First-principles data

* reaction Cu(dmap)* → Cu(CH3N(CH3)CH2C(CH3)O)* + H* on Al/Cu-terminated η2-CuAl(001) (axes b < c < a), dmap: 1-dimethylamino-2-propoxide: rev-vdW-DF2 (remark: this method puts whole depositions too far uphill) reaction energy E_rxn, non-interacting separate adsorbates 0.41 eV
* SiBrCl_ad → SiCl_ad + Br_ad on the (010) facet of ScSi terminated by both Sc and Si (axis lengths c < a < b): RPBE//rev-vdW-DF2 (remark: not checked against measurements; a bond is so stretched that an adsorbate may be little more than its pieces) reaction energy E_rxn, non-interacting separate adsorbates -1.28 eV
* a-GeSe, reaction Ge-Ge + H2 → Ge-H + H-Ge of one molecule with one Ge-Ge bond, at one 2.5 Å bond picked for a low product, with the attacked Ge bonded to 3 Se and 1 Ge, and the leaving Ge to 4 Ge at angles of 82°, 107° and 112° to the bond: PBE0-D3(BJ) on r2SCAN+rVV10 geometries (remark: the same calculation in r2SCAN+rVV10 missed its lab check on reaction energies; a learned potential made the glass) energy of reaction from the separated gas molecule and glass, negative when energetically favored 0.09 eV
* silanol-terminated SiO2(101) in the α-cristobalite structure, αOH = 4.9 OH/nm² (single silanols only), reaction O-Zr(NMe2)3* + O → O-Zr(NMe2)2(NMeCH2)* + OH (hydrogen abstraction by a radical; following O-H* + Zr(NMe2)4 → O-Zr(NMe2)3* + HNMe2; the grafted Zr is bonded to one O and one OH of the surface), 1.63 nm² cell: r2SCAN+rVV10 (remark: not checked against measurements; other bonds change too; the starting surface has a lower form) reaction energy after desorption of the gaseous product, relative to the separated reactants -1.34 eV
* dissociation of Si3H8* into SiH3SiH2SiH2* and H* on the Si-terminated (112) surface of tetragonal WSi2 precovered with 9.6 Si/nm², 1.24 nm² cell: r2SCAN+rVV10//rev-vdW-DF2 (remark: not checked against measurements; the surface itself rearranges) reaction energy E_rxn, non-interacting separate adsorbates -1.32 eV
* Mo(NH2)Br3_ads + H_ads → Mo(NH2)Br2_ads + HBr_ads on Mo2N(001) (β phase, Mo/N-terminated): RPBE//rev-vdW-DF2 (remark: this method puts whole depositions too far uphill) reaction energy E_rxn, non-interacting separate adsorbates 2.20 eV
* decomposition of adsorbed Ir(CH2CHCH2)(CO)2 to adsorbed Ir(CO)2 and adsorbed CH2CHCH2 on the Ir(100) surface: RPBE//rev-vdW-DF2 (remark: this method puts whole depositions too far uphill) reaction energy E_rxn, non-interacting separate adsorbates -0.48 eV
* the reaction SiI2N(CH3)2* → N(CH3)2* + SiI2* on Si/Ti-terminated Ti5Si3(0001): r2SCAN+rVV10//rev-vdW-DF2 (remark: not checked against measurements; run without spin, with rev-vdW-DF2's change with spin added; the program warned about an electronic state) reaction energy E_rxn, non-interacting separate adsorbates -0.23 eV
* Ge(110) with one H bonded to every outermost Ge atom, etch step (*Ge)(*GeH)2GeF + F(g) → (*GeH)2GeF2 + *Ge• (F• breaking the Ge-Ge back bond), 1.36 nm² cell: HSE06-D3(BJ)//r2SCAN+rVV10 (remark: not checked against measurements) energy change from the separated reactants to the product -2.83 eV
* reaction Ta(NH3)Cp2* → Ta(NH3)(Cp)* + (Cp)* on N-terminated ε-TaN(10-11): RPBE//rev-vdW-DF2 (remark: this method puts whole depositions too far uphill) reaction energy E_rxn, non-interacting separate adsorbates -0.86 eV
* anatase TiO2(001) with a terminal hydroxyl coverage of 4.7 OH/nm², reaction O-H* + O-Ti(C5H5)(NMe2)2* → (O)2Ti(C5H5)(NMe2)* + HNMe2 (later ligand exchange; following O-H* + TiCp(NMe2)3 → O-Ti(C5H5)(NMe2)2* + HNMe2; the grafted Ti is bonded to one O of the surface), 1.28 nm² cell: r2SCAN+rVV10 (remark: not checked against measurements) reaction energy ΔEr to the isolated products 0.11 eV, ΔEr at the best site identified, products at infinite separation 0.01 eV, ΔE(ads. products), pre-desorption reaction energy 0.09 eV, desorption energy of the gaseous product 0.02 eV
* H2O* → OH* + H* on Rh(111) with 2.5 nm⁻² of preadsorbed N,N'-dimethylacetamidinate, 1.57 nm² cell, Me-amd: N,N'-dimethylacetamidinate: optB88-vdW//rev-vdW-DF2 (remark: not checked against measurements) reaction energy E_rxn, non-interacting separate adsorbates 0.06 eV
* α-AlF3(01-12) at its fivefold-coordinated site, ligand transfer F* + AlCl(CH3)2 → Cl* + AlF(CH3)2, which hands Cl to a top Al atom (originally bonded to 5 F; already with 1 Cl in place of as many F), 1.92 nm² cell: HSE06-D3(BJ)//r2SCAN+rVV10 (remark: not checked against measurements; other bonds change too; the ligand ends on another atom) ΔEr from isolated reactants to desorbed products 0.30 eV
* Al(CH3)ClF* → AlClF* + CH3* on Al/Ru-terminated RuAl(110): optB88-vdW//rev-vdW-DF2 (remark: this method puts whole depositions too far uphill) reaction energy E_rxn, non-interacting separate adsorbates 0.08 eV
* dissociation of adsorbed CH3CH2I into adsorbed CH2CH2I and H on PF3-precovered Ru(0001) (2.9 PF3 per nm²), 1.02 nm² cell: rev-vdW-DF2 (remark: not checked against measurements; an adsorbed state may be short-lived) reaction energy E_rxn, non-interacting separate adsorbates -0.09 eV
* β-Si3N4(0001) slab capped with 6.0 NH2/nm² and 6.0 NH/nm², etch step (*N)2(*NH)GeF + HCl(g) → (*N)2GeClF···*NH2 (HCl adding across the Ge-N back bond (to *NH); Ge in place of the reacting Si atom), 1.50 nm² cell: HSE06-D3(BJ)//r2SCAN+rVV10 with a CCSD(T) cluster correction (remark: not checked against measurements) E_rxn (product minus isolated reactants) 0.13 eV
* the reaction CH3C(CH3)N* → CH3CCH3* + N* on Al-terminated Ni2Al3(10-11): r2SCAN+rVV10//rev-vdW-DF2 (remark: not checked against measurements) reaction energy E_rxn, non-interacting separate adsorbates -0.92 eV
* wurtzite-phase ZnO(0001) ALD starting surface with 5.6 bridging hydroxyls (OH) per nm², reaction OH* + H2S → SH* + H2O (surface group's replacement), 1.08 nm² cell: ωB97M-V//r2SCAN+rVV10 (remark: not checked against measurements; the polar slab has an unscreened field; the product isn't quite the equation's) pre-desorption reaction energy, from separated reactants to adsorbed products -1.64 eV
* Si-rich a-SiN:H with 13 at.% H (Si52N56H16 model), reaction Si-H + NH3 → Si-NH2 + H2 of one molecule with one Si-H bond, at one 1.48 Å bond picked as typical, with the attacked Si bonded to H at 1.48, N at 1.75, N at 1.76 and Si at 2.25 Å, and the leaving H to 1 Si: rev-vdW-DF2 on r2SCAN+rVV10 geometries (remark: the same calculation in r2SCAN+rVV10 missed its lab check on reaction energies; the glass is a bond-switching model) E_products − E_reactants (free molecule and empty glass as reactants, byproduct removed to the gas phase) -0.19 eV
* the reaction Ni(iPr-dad)2* → Ni(CH3CH(CH2)NCHCHNCH(CH3)CH3)(iPr-dad)* + H* on Al-terminated NiAl(100), iPr-dad: 1,4-diisopropyl-1,4-diazabutadiene: optB88-vdW//rev-vdW-DF2 (remark: this method puts whole depositions too far uphill) reaction energy E_rxn, non-interacting separate adsorbates -4.16 eV
* surface step Ir(CO)* → Ir* + CO* on the Al/Ir-terminated (110) facet of IrAl at 6.8 Al(CH3)/nm² precoverage, 1.02 nm² cell: rev-vdW-DF2 (remark: this method puts whole depositions too far uphill; the layer rearranges into a higher form than its reference, and a lower one may exist) reaction energy E_rxn, non-interacting separate adsorbates 1.98 eV
* a-InGaZnO4, reaction In-O + NH3 → In-NH2 + H-O of one molecule with one In-O bond, at one 2.19 Å bond picked as typical, with the attacked In bonded to 6 O, and the leaving O to 4 In at angles of 108°, 112° and 139° to the bond: r2SCAN+rVV10 (remark: this method missed its lab check on reaction energies; a learned potential made the glass; other bonds change too; the search is unsure in glasses with a metal; the attacked bond doesn't fully break) energy of reaction from the separated gas molecule and glass, negative when energetically favored 1.63 eV
* amorphous Si36O75H6 cell representing SiO2 with one OH per six silicon atoms, reaction Si-OH + CH3OH → Si-OCH3 + H2O of one molecule with one Si-OH bond, at one 1.61 Å bond picked for a low transition state, with the attacked Si bonded to 4 O, and the leaving O to 1 H and 1 Si at an angle of 120° to the bond: r2SCAN on r2SCAN+rVV10 geometries (remark: the same calculation in r2SCAN+rVV10 missed its lab check on reaction energies; the glass is a bond-switching model) E_products − E_reactants (free molecule and empty glass as reactants, byproduct removed to the gas phase) 0.11 eV
* hydroxylated α-Al2O3(0001) slab carrying 15.3 bridging OH groups per square nanometre, reaction O-H* + Mg(EtCp)2 → O-Mg(EtCp)* + EtCpH (first ligand exchange), 1.37 nm² cell: r2SCAN+rVV10 (remark: not checked against measurements) ΔE from infinitely separated reactants to infinitely separated products -1.31 eV, reaction energy at the best site found, after byproduct desorption and relative to the separated reactants -1.44 eV, pre-desorption reaction energy E_rxn (vs. separated reactants) -1.97 eV, desorption energy of the gas-phase product 0.66 eV